At the r2SCAN+rVV10 level, Hf0.5Zr0.5O2:Mg (Pca2₁, 3.12% cation-site substitution, 1.56% of O sites vacant for charge balance) ((001) film at -3% biaxial strain, one quasi-random Zr16Hf15MgO63 cell) shows a mean Bader charge of Mg of 1.76 e, a mean Bader charge of Hf of 2.72 e, a mean Bader charge of Zr of 2.68 e and a mean Bader charge of O of -1.36 e.

According to r2SCAN+rVV10, tetragonal P42/nmc HfO2 with Mg substituting 3.12% of the cation sites and charge-compensating vacancies on 1.56% of the O sites (clamped to the polar phase's (111) plane at +2% biaxial strain, in its own lowest orientation, one quasi-random Hf31MgO63 cell) (remark: the tetragonal cell is distorted, and is tetragonal only on average) has a mean Bader charge of Mg of 1.77 e, a mean Bader charge of Hf of 2.73 e and a mean Bader charge of O of -1.37 e.